Computed values

When Fe replacing Ge in rutile GeO₂ (ground-state configuration in each charge state) is calculated with DFT-r2SCAN (remark: the supercell may bias an open shell's anisotropy; not checked against measurements), the lowest eigenvalue of the elastic dipole tensor in charge state 0 (positive for lattice expansion) is -2.5 eV, the P_2 (q = 0), elastic dipole tensor eigenvalue with P_1 ≤ P_2 ≤ P_3 (positive for expansion) is -2.5 eV and the largest eigenvalue of the defect force-dipole tensor at charge 0 (positive when the defect expands the lattice) is -0.7 eV.

When the surface reaction HCOOH* → HCOO* + H* on the (211) face of iridium at an initial methylcyclopentadienyl (MeCp) coverage of 1.6 nm⁻² (slab area 1.82 × 10⁻¹⁴ cm² per cell) is calculated with harmonic transition-state theory on RPBE//rev-vdW-DF2 (remark: any barrier to entering the layer is left out), the log₁₀ of the reaction probability per gas-surface collision at 300 °C, without blocking by the layer is -1.4.

When a C atom (in CH3; bonded to 3 H, and to Si of the surface) of reacted SiMe3(NHSiMe3) (split into C5H16NSi2 (on N and Si) and CH3 (on Si)) on pristine (0001) facet of β-phase Si₃N₄ (surface coverage 0.67 nm⁻²) is calculated with PBEsol ΔSCF on r2SCAN+rVV10 geometries (remark: its lab check passed, but had no case like this; the surface is metastable, as it has a lower form; other products may be lower), the binding energy E_b of the carbon 1s level with respect to the vacuum level of the surface without adsorbates (calibrated to one measured line) is 289.10 eV.

When Rh replacing Ga in β-Ga₂O₃ (Ga site with 6 O ligands, mean bond length 2.00 Å, net spin moment 1 μB when the charge is +1 and 0 μB when it is 0) is calculated with DD-r2SCAN (remark: such values missed their lab check), the photoluminescence linewidth at 0 K for recombination of a conduction-band electron with the defect in charge state +1 is 0.54 eV.

When P21/c ZrO₂ with 6.25% of the cations replaced by Mg and 12.5% by Nb (fully relaxed, single Zr₂₆Nb₄Mg₂O₆₄ SQS) is calculated with r2SCAN+rVV10 (remark: not checked against measurements), the Hill bulk modulus, B_H is 165 GPa and the shear modulus (Voigt–Reuss–Hill average) is 90 GPa.

When the reaction Zr-O + NH3 → Zr-NH2 + H-O of one molecule with one Zr-O bond in amorphous ZrSiO4 (at one 1.93 Å bond picked for a low transition state and for a low product, with the attacked Zr bonded to 7 O, and the leaving O to 2 Zr at an angle of 116° to the bond, at the transition state) is calculated with r2SCAN+rVV10 (remark: a learned potential made the glass; other bonds change too; the attacked bond doesn't fully break), the net Bader charge of the zirconium atom under attack is 2.64 e, the q_Bader(leaving O) is -1.24 e, the Bader charge on the N atom of the molecule is -1.41 e and the AIM charge on the hydrogen atom being transferred is 0.58 e.

We ran DD-r2SCAN on Ag replacing Sn in rutile SnO₂ (net magnetization 2 μB (q = -1), 1 μB (q = -2)) (remark: such values missed their lab check) and found that its reorganization energy in charge state -1, from the optimized geometry of charge state -2 is 0.88 eV, its Huang-Rhys parameter for charge state -1, from the relaxed geometry of charge state -2 is 15, its ħω_eff, charge state q = -1, along the -1/-2 configuration coordinate is 51 meV, its reorganization energy in charge state -2, from the optimized geometry of charge state -1 is 0.94 eV, its Huang-Rhys parameter for charge state -2, from the relaxed geometry of charge state -1 is 17 and its ħω_eff, charge state q = -2, along the -1/-2 configuration coordinate is 49 meV.

We ran r2SCAN ΔSCF on HSE06 geometries on a Ga atom (bonded to 1 H at 1.72 Å, 2 O at 1.95 to 2.03 Å and 2 Sb at 2.72 Å; 0.9 Å into the GaSb from the interface) in a stack of Al₂O₃/GaSb(001) stack (Ga-terminated substrate) (remark: atoms' shifts narrowly missed their lab check; one small model of the interface) and found that its Ga 2p chemical shift from the average binding energy in the bulk-like region of the GaSb is 0.25 eV.

We ran optB88-vdW//rev-vdW-DF2 on the HN(CH₃)₂* → N(CH₃)₂* + H* step on a η2-CuAl(001) slab with Al/Cu termination, Miller indices referred to axes b < c < a (remark: not checked against measurements) and found that its reaction energy at infinite separation of the adsorbed species is -0.10 eV.

When Ru diffusion along the Σ7 (321)[-111] symmetric tilt grain boundary in fcc Rh is calculated with DFT-PBEsol (remark: the same calculation in r2SCAN missed its lab check; may depend on the cell's width), the diffusion barrier of the Ru interstitial or interstitialcy along [14̄5] is 1.62 eV.

When Nb on Mg's site in MgO (space group Fm-3m) (net spin 2 μB at charge +1 and 3 μB at charge 0) is calculated with HISS + one-dimensional multiphonon theory with HSE06 coupling (remark: the carrier changes its orbital on the way; other routes probably dominate; such values missed their lab check badly, and real capture can be far faster), the σ_n(T = 300 K) for direct multiphonon capture of an electron at a defect of charge +1 is 2e-21 cm².

When COOH on I-precovered Mo(110) (5.3 I/nm²) (slab area 1.12 × 10⁻¹⁴ cm² per cell) is calculated with rev-vdW-DF2, the net adsorbate charge (Bader partitioning of the electron density) is -0.88 e, the ΔWF on adsorption is 0.06 eV and the harmonic ν_max of the adsorbate is 3558 cm⁻¹.

We ran rev-vdW-DF2 on the band of the O-H stretch of OH bonded to Si (2 modes per cell) at the reacting site before the step O-H* + SiMe3(OMe) → O-SiMe2(OMe)* + CH4 on amorphous SiO₂ with a surface OH density of 4.1 nm⁻² (computational cell 1.5 nm² in area) (remark: one small patch, and a learned potential made the glass) and found that its avg. bond length (stretching bonds) is 0.970 Å.

We ran HSE06-D3(BJ)//r2SCAN+rVV10 on the reaction NH3(g) → NH2* + H* (dissociative adsorption; NH2 goes to the Ga atom and H to the Sb atom) at two bonded surface atoms (bare Ga and bare Sb) on clean (110) surface of GaSb (slab model with a 1.58 nm² lateral cell) (remark: not checked against measurements) and found that its adsorption energy before reaction, E(adsorbed) − E(separated) is -1.24 eV and its reaction energy relative to the separated reactants is 0.30 eV.

When the wet-etch reaction in which aqueous HF₂⁻ breaks the Si-Si bond of silicon modeled as a Si(SiH₃)F₂-SiH₃ cluster (with 1 more explicit water and 1 M etchant, adduct-forming associative path) is calculated with LC-ωPBE-D3(BJ)/SMD//B3LYP-D4 (remark: this method missed its lab check; no saddle was found, so a constrained structure stands in for it; in ωB97M-V/SMD it lies below a neighboring minimum, so is no barrier from that side; with so few waters the separated reactants lie too high, so the etchant seems too reactive), the Gibbs energy of activation for TS1 measured from the separated reactants (Si-F formation and H transfer, 25 °C) is 32.2 kJ/mol.

When an interstitial Co atom in inverse spinel Zn₂SnO₄ (space group P4₁22, tetragonal) is calculated with DFT-HSE06 (remark: the guest may have taken a host atom's site; this charge state isn't settled), the shortest Co–O separation, defect charge +3 is 1.89 Å and the shortest Co–O separation, defect charge +2 is 2.05 Å.

When an O atom (bonded to 1 Ga and 3 Zn; 2.83 Å from the defect) at interstitial H (charge -1; as H on metal; nearest metals Zn at 1.7 Å, Ga at 1.8 Å, Ga at 2.7 Å, Zn at 2.8 Å and Zn at 3.0 Å) in non-crystalline Ga-Zn oxide of metal composition Ga:Zn = 1:2 is calculated with LAK on r2SCAN geometries (remark: such values missed their lab check; a learned potential made the glass; usually not the lowest form at this charge; includes a lasting rearrangement of the glass), the ¹⁷O NMR quadrupolar coupling parameter C_Q is 1.67 MHz.

When Ni replacing Al in Os-Al compound OsAl (space group Pm3̄m, cubic) (chemical potentials bounded by the elemental phases or spontaneous vacancy formation, competing compounds not considered) is calculated with RPBE on r2SCAN geometries (remark: not checked against measurements), the solution energy of Ni under Os-rich conditions, relative to bulk Ni is 0.66 eV and the solution energy of Ni under Al-rich conditions, relative to bulk Ni is 1.38 eV.

We ran DFT-HSE06 on an O vacancy with added 2 H near the interface of orthorhombic HfO2(100) on amorphous SiO2 (0.3 Å into the orthorhombic HfO2 from interface 1) (remark: one site in one model; includes a wider rearrangement of the stack; not checked against measurements) and found that its passivation energy gain relative to 2 free H atoms (positive = bound), for charge +2 both with and without the added atoms is 4.93 eV, its passivation energy gain relative to 2 free H atoms (positive = bound), for charge +1 both with and without the added atoms is 4.84 eV and its binding energy (positive if bound) relative to 2 free H atoms (Fermi level at mid-gap of orthorhombic HfO2) is 4.93 eV.

We ran binary-encounter-Bethe (BEB) theory on G0W0 levels//ωB97X-D3(BJ) on gaseous TaCl5(AsH3) (name: (arsine)pentachlorotantalum) (remark: not checked against measurements) and found that its peak total electron-impact ionisation cross-section is 27.1 Å² and its electron kinetic energy at the ionisation cross-section peak (E_peak) is 66 eV.

We ran ωB97M-V without VV10//ωB97X-D3(BJ) on gaseous Pt(CO)2(py) (name: dicarbonyl(pyridine)platinum) and found that its molecular dipole moment is 7.13 D.

When a C atom (in C3H8AlO2; bonded to 3 H and C; one of 2 alike) of the adsorbed product of the step O-AlMe(OiPr)* + H2O → O-Al(OH)(OiPr)* + CH4 (earlier: AlMe2(OiPr) monomer binds at O-H and loses Me as CH4) on hydroxylated hexagonal La2O3(0001), with 10.0 OH per nm² (coverage 0.83 per nm²) is calculated with r2SCAN on r2SCAN+rVV10 geometries (remark: one of several forms of this termination; the surface is metastable, as it has a lower form; the product may have lower forms; a little less sure, as it converged slowly), the atoms-in-molecules (AIM) charge on C with the core vacancy present and its charge counted is -1.11 e and the number of electrons gained by the adsorbate on core-hole formation from Bader analysis, which overestimates the charge transfer is 0.10.

When a surface Hf atom (bonded to 4 O and 2 F, and to Cl of the adsorbate; 1.0 Å below the adsorbate-free surface's top heavy atom) beside intact adsorbed SiMe3Cl on fluorinated monoclinic HfO2(001), with 7.6 bridging F per nm² (coverage 0.95 per nm²) is calculated with HSE06 ΔSCF on r2SCAN+rVV10 geometries (remark: its lab check passed, but had no case like this; one of several forms of this termination; the surface is metastable, as it has a lower form; at best metastable, as a reacted form is lower; less sure for a transition metal in a compound), the Hf 4f7/2 binding energy shift relative to the substrate peak is 0.12 eV.

When S_Te in free-standing monolayer GaTe is calculated with dielectric-dependent range-separated hybrid r2SCAN, the preferred charge state when the Fermi level lies at the middle of the band gap is 0.00 e and the exclusively stable charge state is 0.00 e.